Computed values

Within HSE06 hybrid DFT, SnGeSe2 [Pmc21] is found to have a computed electronic band gap of 1.13 eV.
Within r2SCAN meta-GGA, UTaO5 [P2221] is found to have a computed electronic band gap of 1.10 eV.